Relaxed structures from a DFT study of interstitial N at the threading edge (a-type) dislocation in AlN (P63mc)

They can include metastable forms and reference structures, such as a clean host or a free molecule. Learned potentials proposed many of the starting structures, and made any amorphous part.

The defect in the perfect supercell (Al336N337, net moment 1 μB), relaxed in r2SCAN:
673
Lattice="17.088 -18.8346 0 20.1949 18.8346 0 0 0 9.9566" pbc="T T T"
N 20.298 14.731 1.61
N 17.087 -17.004 1.901
N 15.527 -14.329 1.888
N 18.643 -14.33 1.888
N 21.753 -14.332 1.883
N 23.301 -11.65 1.881
N 10.866 -11.649 1.879
N 13.974 -11.646 1.883
N 17.085 -11.646 1.884
N 20.194 -11.647 1.883
N 9.317 -8.964 1.876
N 12.423 -8.961 1.879
N 15.53 -8.96 1.881
N 18.638 -8.96 1.882
N 21.745 -8.961 1.881
N 24.851 -8.964 1.88
N 7.768 -6.275 1.873
N 10.871 -6.273 1.877
N 13.977 -6.272 1.879
N 17.084 -6.272 1.88
N 20.191 -6.272 1.88
N 23.297 -6.274 1.88
N 26.402 -6.276 1.879
N 29.503 -6.28 1.878
N 6.221 -3.582 1.872
N 9.32 -3.583 1.876
N 12.424 -3.584 1.878
N 15.53 -3.584 1.879
N 18.637 -3.584 1.879
N 21.744 -3.585 1.879
N 24.85 -3.585 1.879
N 27.953 -3.586 1.879
N 31.051 -3.588 1.877
N 4.655 -0.889 1.885
N 7.763 -0.892 1.879
N 10.869 -0.895 1.878
N 13.976 -0.896 1.878
N 17.084 -0.896 1.878
N 20.191 -0.896 1.878
N 23.299 -0.897 1.879
N 26.406 -0.896 1.879
N 29.514 -0.896 1.881
N 32.624 -0.895 1.892
N 1.573 -0.825 1.892
N 35.677 -0.76 1.888
N 3.126 1.831 1.884
N 6.214 1.801 1.883
N 9.317 1.796 1.88
N 12.422 1.793 1.879
N 15.529 1.792 1.878
N 18.637 1.791 1.877
N 21.745 1.791 1.877
N 24.852 1.791 1.878
N 27.959 1.793 1.88
N 31.062 1.799 1.884
N 34.14 1.849 1.884
N 7.765 4.49 1.881
N 10.869 4.484 1.879
N 13.974 4.478 1.878
N 17.082 4.478 1.877
N 20.191 4.478 1.875
N 23.299 4.478 1.876
N 26.407 4.479 1.877
N 29.51 4.487 1.88
N 32.606 4.508 1.882
N 9.316 7.177 1.88
N 12.42 7.171 1.878
N 15.523 7.16 1.876
N 18.635 7.163 1.874
N 21.745 7.162 1.872
N 24.858 7.16 1.873
N 27.959 7.175 1.877
N 17.067 9.832 1.874
N 20.189 9.844 1.869
N 23.315 9.827 1.865
N 10.866 9.865 1.879
N 13.969 9.857 1.878
N 26.41 9.861 1.872
N 15.512 12.542 1.877
N 18.585 12.489 1.881
N 21.797 12.46 1.85
N 24.863 12.55 1.866
N 17.049 15.227 1.861
N 23.319 15.248 1.864
Al 20.182 11.644 2.443
Al 21.869 14.223 2.443
N 19.745 15.726 2.387
Al 13.962 -15.207 2.478
Al 17.086 -15.211 2.482
Al 20.202 -15.216 2.477
Al 12.418 -12.539 2.472
Al 15.529 -12.536 2.475
Al 18.64 -12.537 2.475
Al 21.749 -12.541 2.473
Al 10.869 -9.857 2.468
Al 13.976 -9.854 2.471
Al 17.084 -9.853 2.472
Al 20.192 -9.854 2.472
Al 23.299 -9.857 2.471
Al 26.402 -9.864 2.469
Al 9.319 -7.172 2.465
Al 12.424 -7.168 2.468
Al 15.53 -7.167 2.47
Al 18.638 -7.167 2.47
Al 21.744 -7.168 2.47
Al 24.85 -7.171 2.469
Al 27.953 -7.176 2.468
Al 4.681 -4.488 2.455
Al 7.77 -4.482 2.464
Al 10.872 -4.48 2.467
Al 13.977 -4.479 2.468
Al 17.084 -4.479 2.469
Al 20.191 -4.479 2.469
Al 23.297 -4.48 2.469
Al 26.402 -4.482 2.469
Al 29.504 -4.486 2.468
Al 3.097 -1.785 2.473
Al 6.211 -1.789 2.467
Al 9.317 -1.791 2.467
Al 12.423 -1.791 2.468
Al 15.53 -1.791 2.468
Al 18.637 -1.791 2.468
Al 21.745 -1.792 2.468
Al 24.852 -1.792 2.468
Al 27.96 -1.793 2.469
Al 31.069 -1.795 2.47
Al 34.197 -1.802 2.469
Al 4.663 0.907 2.475
Al 7.765 0.901 2.47
Al 10.869 0.898 2.469
Al 13.976 0.897 2.468
Al 17.083 0.897 2.467
Al 20.191 0.897 2.467
Al 23.299 0.896 2.467
Al 26.406 0.896 2.469
Al 29.512 0.897 2.471
Al 32.615 0.902 2.475
Al 1.581 0.971 2.481
Al 35.684 0.997 2.486
Al 6.213 3.596 2.472
Al 9.316 3.59 2.47
Al 12.421 3.586 2.468
Al 15.529 3.585 2.467
Al 18.637 3.584 2.466
Al 21.745 3.584 2.466
Al 24.853 3.584 2.466
Al 27.96 3.586 2.469
Al 31.063 3.593 2.471
Al 7.764 6.284 2.47
Al 10.867 6.278 2.469
Al 13.971 6.271 2.467
Al 17.081 6.271 2.465
Al 20.19 6.271 2.463
Al 23.3 6.271 2.463
Al 26.41 6.271 2.466
Al 29.512 6.281 2.468
Al 24.864 8.948 2.462
Al 12.417 8.964 2.468
Al 15.517 8.95 2.466
Al 18.632 8.957 2.462
Al 21.746 8.956 2.457
Al 27.962 8.968 2.465
Al 17.051 11.618 2.469
Al 23.334 11.606 2.456
Al 13.963 11.651 2.467
Al 26.415 11.655 2.46
Al 15.508 14.339 2.46
Al 18.57 14.284 2.5
Al 20.175 17.424 2.623
N 20.187 11.645 4.346
N 21.734 14.357 4.326
N 13.972 -15.223 4.378
N 17.085 -15.223 4.381
N 20.195 -15.225 4.377
N 12.422 -12.543 4.372
N 15.53 -12.54 4.374
N 18.638 -12.54 4.374
N 21.746 -12.544 4.373
N 10.87 -9.858 4.368
N 13.977 -9.855 4.37
N 17.084 -9.854 4.372
N 20.191 -9.855 4.371
N 23.297 -9.858 4.37
N 26.402 -9.864 4.369
N 9.318 -7.171 4.365
N 12.423 -7.168 4.368
N 15.53 -7.167 4.369
N 18.637 -7.167 4.37
N 21.744 -7.168 4.37
N 24.849 -7.171 4.369
N 27.953 -7.176 4.368
N 4.656 -4.482 4.354
N 7.763 -4.482 4.364
N 10.87 -4.48 4.367
N 13.976 -4.479 4.368
N 17.084 -4.479 4.369
N 20.191 -4.48 4.369
N 23.297 -4.481 4.369
N 26.403 -4.483 4.369
N 29.506 -4.486 4.368
N 3.098 -1.776 4.372
N 6.209 -1.79 4.367
N 9.315 -1.791 4.367
N 12.422 -1.791 4.367
N 15.53 -1.791 4.368
N 18.637 -1.791 4.368
N 21.745 -1.791 4.368
N 24.852 -1.792 4.368
N 27.96 -1.793 4.369
N 31.067 -1.794 4.371
N 34.185 -1.791 4.375
N 1.56 0.935 4.382
N 4.657 0.907 4.375
N 7.762 0.901 4.37
N 10.868 0.898 4.368
N 13.975 0.897 4.367
N 17.083 0.897 4.367
N 20.191 0.897 4.367
N 23.299 0.897 4.367
N 26.406 0.897 4.368
N 29.513 0.898 4.371
N 32.621 0.904 4.376
N 35.715 0.94 4.388
N 6.21 3.595 4.372
N 9.315 3.589 4.37
N 12.42 3.586 4.368
N 15.528 3.585 4.367
N 18.637 3.585 4.366
N 21.745 3.585 4.365
N 24.853 3.586 4.366
N 27.96 3.587 4.369
N 31.066 3.593 4.372
N 7.762 6.283 4.37
N 10.866 6.277 4.369
N 13.971 6.272 4.367
N 17.081 6.272 4.365
N 20.191 6.273 4.363
N 23.3 6.273 4.363
N 26.408 6.275 4.365
N 29.513 6.281 4.368
N 12.417 8.965 4.368
N 15.52 8.955 4.366
N 18.633 8.959 4.363
N 21.747 8.961 4.358
N 24.857 8.962 4.361
N 27.961 8.969 4.364
N 17.064 11.634 4.368
N 13.967 11.653 4.367
N 23.305 11.651 4.354
N 26.408 11.659 4.36
N 15.519 14.345 4.363
N 18.606 14.3 4.412
N 20.198 17.166 4.49
Al 20.19 9.855 4.945
Al 23.3 9.855 4.948
Al 21.735 12.544 4.928
Al 24.853 12.555 4.945
Al 20.16 15.286 4.891
Al 23.296 15.258 4.936
Al 17.085 -17.014 4.975
Al 15.528 -14.331 4.968
Al 18.64 -14.331 4.968
Al 21.75 -14.335 4.964
Al 10.867 -11.651 4.959
Al 23.3 -11.65 4.961
Al 13.975 -11.647 4.962
Al 17.084 -11.646 4.963
Al 20.193 -11.647 4.963
Al 9.316 -8.965 4.955
Al 12.422 -8.961 4.958
Al 15.53 -8.959 4.96
Al 18.638 -8.959 4.961
Al 21.745 -8.961 4.96
Al 24.851 -8.964 4.959
Al 7.764 -6.276 4.952
Al 10.87 -6.273 4.956
Al 13.977 -6.272 4.958
Al 17.084 -6.271 4.959
Al 20.191 -6.272 4.959
Al 23.298 -6.273 4.959
Al 26.403 -6.276 4.958
Al 29.507 -6.279 4.957
Al 6.21 -3.585 4.953
Al 9.316 -3.584 4.955
Al 12.423 -3.584 4.957
Al 15.53 -3.583 4.958
Al 18.637 -3.584 4.958
Al 21.745 -3.584 4.958
Al 24.851 -3.585 4.958
Al 27.956 -3.586 4.958
Al 31.06 -3.589 4.957
Al 4.66 -0.889 4.96
Al 7.764 -0.893 4.957
Al 10.869 -0.895 4.957
Al 13.976 -0.895 4.957
Al 17.084 -0.895 4.957
Al 20.191 -0.896 4.957
Al 23.299 -0.896 4.957
Al 26.406 -0.896 4.958
Al 29.514 -0.897 4.959
Al 32.621 -0.896 4.958
Al 1.582 -0.845 5.019
Al 35.694 -0.847 5.015
Al 3.115 1.821 4.972
Al 6.213 1.802 4.962
Al 9.317 1.797 4.959
Al 12.422 1.794 4.957
Al 15.53 1.793 4.957
Al 18.637 1.793 4.956
Al 21.745 1.793 4.956
Al 24.853 1.793 4.957
Al 27.959 1.793 4.959
Al 31.064 1.797 4.962
Al 34.158 1.822 4.974
Al 7.765 4.49 4.96
Al 10.869 4.485 4.958
Al 13.974 4.481 4.957
Al 17.083 4.48 4.955
Al 20.191 4.48 4.954
Al 23.299 4.481 4.954
Al 26.406 4.482 4.956
Al 29.511 4.487 4.959
Al 32.611 4.5 4.964
Al 9.316 7.178 4.959
Al 12.421 7.173 4.957
Al 15.525 7.166 4.956
Al 18.636 7.167 4.953
Al 21.745 7.168 4.951
Al 24.853 7.169 4.953
Al 27.959 7.176 4.955
Al 17.074 9.847 4.956
Al 10.868 9.866 4.958
Al 13.972 9.86 4.956
Al 26.406 9.864 4.951
Al 15.523 12.549 4.955
Al 18.625 12.518 4.959
Al 17.071 15.242 4.958
N 20.191 9.855 6.847
N 23.301 9.854 6.845
N 21.745 12.538 6.82
N 24.854 12.557 6.843
N 20.192 15.253 6.831
N 23.309 15.257 6.829
N 17.086 -17.026 6.873
N 15.53 -14.337 6.866
N 18.639 -14.337 6.867
N 21.748 -14.339 6.863
N 10.868 -11.652 6.858
N 23.299 -11.652 6.86
N 13.976 -11.65 6.861
N 17.084 -11.649 6.863
N 20.192 -11.65 6.862
N 9.316 -8.965 6.855
N 12.423 -8.962 6.858
N 15.53 -8.961 6.86
N 18.638 -8.961 6.86
N 21.745 -8.962 6.86
N 24.851 -8.965 6.859
N 7.764 -6.275 6.852
N 10.87 -6.274 6.856
N 13.976 -6.273 6.857
N 17.084 -6.272 6.858
N 20.191 -6.273 6.859
N 23.298 -6.274 6.858
N 26.403 -6.276 6.858
N 29.508 -6.279 6.857
N 6.212 -3.584 6.852
N 9.317 -3.584 6.855
N 12.423 -3.584 6.856
N 15.53 -3.584 6.857
N 18.637 -3.584 6.857
N 21.744 -3.585 6.857
N 24.851 -3.585 6.858
N 27.956 -3.586 6.858
N 31.06 -3.587 6.857
N 1.567 -0.874 6.903
N 4.658 -0.89 6.861
N 7.763 -0.893 6.857
N 10.869 -0.895 6.857
N 13.976 -0.896 6.857
N 17.084 -0.896 6.857
N 20.191 -0.896 6.857
N 23.299 -0.896 6.857
N 26.406 -0.896 6.858
N 29.512 -0.895 6.859
N 32.618 -0.892 6.862
N 35.71 -0.875 6.901
N 3.107 1.809 6.871
N 6.211 1.8 6.862
N 9.316 1.796 6.858
N 12.422 1.793 6.857
N 15.529 1.792 6.856
N 18.637 1.792 6.856
N 21.745 1.792 6.856
N 24.853 1.792 6.856
N 27.96 1.794 6.858
N 31.065 1.798 6.862
N 34.167 1.81 6.872
N 7.764 4.489 6.86
N 10.869 4.485 6.858
N 13.975 4.481 6.856
N 17.083 4.48 6.855
N 20.191 4.48 6.854
N 23.299 4.48 6.854
N 26.406 4.482 6.856
N 29.511 4.487 6.859
N 32.614 4.496 6.863
N 9.316 7.177 6.858
N 12.421 7.173 6.857
N 15.527 7.167 6.855
N 18.636 7.167 6.853
N 21.745 7.168 6.851
N 24.854 7.169 6.852
N 27.959 7.176 6.855
N 10.868 9.866 6.857
N 13.973 9.861 6.856
N 17.078 9.852 6.855
N 26.406 9.865 6.85
N 18.633 12.528 6.851
N 15.526 12.552 6.854
N 17.068 15.255 6.853
Al 10.869 -9.859 7.447
Al 13.976 -9.856 7.449
Al 23.298 -9.859 7.449
Al 26.403 -9.863 7.448
Al 9.317 -7.172 7.444
Al 12.423 -7.169 7.446
Al 15.53 -7.168 7.448
Al 18.638 -7.167 7.449
Al 21.745 -7.169 7.448
Al 24.851 -7.171 7.448
Al 27.956 -7.175 7.447
Al 4.659 -4.485 7.433
Al 7.765 -4.482 7.442
Al 10.87 -4.481 7.445
Al 13.977 -4.479 7.447
Al 17.084 -4.479 7.447
Al 20.191 -4.48 7.447
Al 23.298 -4.481 7.447
Al 26.404 -4.482 7.447
Al 29.509 -4.485 7.446
Al 6.211 -1.79 7.446
Al 9.316 -1.791 7.446
Al 12.423 -1.791 7.446
Al 15.53 -1.791 7.446
Al 18.637 -1.791 7.446
Al 21.745 -1.791 7.447
Al 24.852 -1.792 7.447
Al 27.959 -1.793 7.448
Al 31.066 -1.793 7.449
Al 7.763 0.901 7.448
Al 10.869 0.899 7.447
Al 13.976 0.898 7.446
Al 17.083 0.897 7.446
Al 20.191 0.897 7.445
Al 23.299 0.897 7.446
Al 26.406 0.897 7.447
Al 29.513 0.898 7.449
Al 9.316 3.59 7.448
Al 12.422 3.587 7.447
Al 15.529 3.586 7.445
Al 18.637 3.585 7.444
Al 21.745 3.585 7.444
Al 24.853 3.586 7.445
Al 27.96 3.587 7.447
Al 7.763 6.283 7.449
Al 10.868 6.279 7.447
Al 13.973 6.274 7.446
Al 17.082 6.273 7.444
Al 20.19 6.273 7.442
Al 23.299 6.274 7.442
Al 26.407 6.275 7.444
Al 29.512 6.281 7.447
Al 12.42 8.967 7.446
Al 15.525 8.96 7.445
Al 18.635 8.961 7.441
Al 21.745 8.961 7.437
Al 24.855 8.962 7.438
Al 27.959 8.969 7.443
Al 17.077 11.646 7.445
Al 20.19 11.649 7.437
Al 23.302 11.649 7.424
Al 13.973 11.656 7.445
Al 26.407 11.658 7.438
Al 15.523 14.345 7.444
Al 18.622 14.335 7.392
Al 21.761 14.335 7.377
Al 20.19 17.051 7.436
Al 13.973 -15.23 7.455
Al 17.084 -15.23 7.458
Al 20.194 -15.231 7.456
Al 12.421 -12.546 7.45
Al 15.53 -12.543 7.453
Al 18.638 -12.543 7.453
Al 21.746 -12.545 7.451
Al 17.084 -9.855 7.45
Al 20.192 -9.856 7.45
Al 3.111 -1.792 7.458
Al 34.164 -1.793 7.466
Al 1.553 0.92 7.474
Al 4.659 0.904 7.454
Al 32.617 0.9 7.455
Al 35.722 0.921 7.47
Al 6.211 3.594 7.451
Al 31.064 3.592 7.451
N 12.423 -12.545 9.349
N 10.871 -9.859 9.346
N 13.977 -9.856 9.348
N 17.084 -9.855 9.35
N 20.191 -9.856 9.349
N 23.297 -9.859 9.348
N 26.402 -9.864 9.347
N 9.319 -7.172 9.343
N 12.424 -7.169 9.346
N 15.53 -7.167 9.348
N 18.637 -7.168 9.348
N 21.744 -7.169 9.348
N 24.85 -7.171 9.347
N 27.954 -7.176 9.346
N 4.667 -4.488 9.334
N 7.767 -4.483 9.341
N 10.871 -4.48 9.345
N 13.977 -4.479 9.346
N 17.084 -4.479 9.347
N 20.191 -4.48 9.347
N 23.297 -4.481 9.347
N 26.403 -4.483 9.347
N 29.508 -4.486 9.346
N 6.209 -1.79 9.346
N 9.315 -1.791 9.345
N 12.422 -1.791 9.346
N 15.53 -1.791 9.346
N 18.637 -1.791 9.346
N 21.745 -1.791 9.346
N 24.852 -1.792 9.347
N 27.96 -1.793 9.347
N 31.069 -1.793 9.35
N 7.762 0.9 9.348
N 10.868 0.898 9.346
N 13.975 0.898 9.346
N 17.083 0.897 9.345
N 20.191 0.897 9.345
N 23.299 0.897 9.345
N 26.407 0.897 9.346
N 29.514 0.898 9.349
N 9.315 3.589 9.348
N 12.42 3.586 9.346
N 15.528 3.585 9.345
N 18.637 3.585 9.344
N 21.745 3.585 9.344
N 24.853 3.585 9.344
N 27.961 3.586 9.346
N 7.762 6.282 9.349
N 10.867 6.277 9.347
N 13.972 6.273 9.345
N 17.081 6.273 9.343
N 20.19 6.273 9.341
N 23.3 6.273 9.341
N 26.41 6.273 9.343
N 29.514 6.28 9.346
N 12.418 8.965 9.345
N 15.522 8.959 9.343
N 18.635 8.961 9.34
N 21.746 8.961 9.337
N 24.861 8.957 9.336
N 27.962 8.968 9.342
N 17.074 11.646 9.342
N 23.317 11.637 9.321
N 13.969 11.653 9.344
N 20.191 11.652 9.34
N 26.412 11.656 9.337
N 15.521 14.342 9.34
N 18.615 14.33 9.285
N 21.8 14.303 9.255
N 13.976 -15.23 9.353
N 17.085 -15.23 9.358
N 20.192 -15.233 9.354
N 15.53 -12.543 9.352
N 18.638 -12.543 9.352
N 21.745 -12.546 9.35
N 3.102 -1.796 9.359
N 34.176 -1.794 9.365
N 1.548 0.91 9.37
N 4.656 0.901 9.353
N 32.621 0.899 9.355
N 35.728 0.917 9.362
N 6.209 3.593 9.351
N 31.066 3.591 9.351
N 20.192 17.019 9.364
Al 20.224 15.172 9.752
Al 15.528 -14.334 9.944
Al 18.639 -14.334 9.944
Al 21.748 -14.338 9.941
Al 10.868 -11.652 9.936
Al 23.3 -11.652 9.939
Al 13.975 -11.648 9.939
Al 17.084 -11.647 9.941
Al 20.193 -11.648 9.94
Al 9.317 -8.965 9.933
Al 12.423 -8.961 9.936
Al 15.53 -8.96 9.938
Al 18.638 -8.96 9.939
Al 21.745 -8.961 9.938
Al 24.851 -8.964 9.937
Al 7.766 -6.277 9.93
Al 10.871 -6.274 9.934
Al 13.977 -6.272 9.936
Al 17.084 -6.272 9.937
Al 20.191 -6.272 9.937
Al 23.298 -6.273 9.937
Al 26.403 -6.276 9.936
Al 29.508 -6.28 9.934
Al 6.215 -3.586 9.928
Al 9.318 -3.584 9.933
Al 12.424 -3.584 9.935
Al 15.53 -3.583 9.936
Al 18.638 -3.583 9.936
Al 21.745 -3.584 9.936
Al 24.851 -3.585 9.936
Al 27.957 -3.587 9.936
Al 31.062 -3.59 9.935
Al 1.545 -0.894 9.944
Al 4.657 -0.894 9.942
Al 7.763 -0.893 9.936
Al 10.869 -0.895 9.935
Al 13.976 -0.895 9.935
Al 17.084 -0.895 9.935
Al 20.191 -0.896 9.935
Al 23.299 -0.896 9.935
Al 26.406 -0.896 9.936
Al 29.514 -0.897 9.938
Al 3.108 1.809 9.942
Al 6.211 1.799 9.94
Al 9.316 1.796 9.937
Al 12.422 1.794 9.936
Al 15.53 1.793 9.935
Al 18.637 1.793 9.934
Al 21.745 1.792 9.934
Al 24.853 1.792 9.935
Al 27.96 1.793 9.937
Al 31.065 1.796 9.941
Al 34.166 1.811 9.942
Al 7.764 4.489 9.938
Al 10.869 4.485 9.936
Al 13.975 4.481 9.935
Al 17.083 4.481 9.934
Al 20.191 4.481 9.933
Al 23.299 4.48 9.933
Al 26.407 4.481 9.934
Al 29.512 4.486 9.937
Al 32.614 4.497 9.94
Al 9.316 7.178 9.937
Al 12.421 7.173 9.935
Al 15.526 7.168 9.933
Al 18.636 7.168 9.931
Al 21.745 7.168 9.93
Al 24.855 7.166 9.93
Al 27.959 7.174 9.933
Al 23.306 9.848 9.922
Al 10.868 9.866 9.936
Al 13.972 9.86 9.934
Al 17.077 9.854 9.932
Al 20.189 9.855 9.928
Al 26.408 9.861 9.928
Al 15.524 12.548 9.933
Al 18.627 12.548 9.936
Al 21.764 12.525 9.905
Al 24.857 12.549 9.92
Al 17.081 15.234 9.924
Al 23.303 15.235 9.913
Al 17.083 -17.021 9.953
Al 32.621 -0.897 9.95
Al 35.727 -0.884 9.95
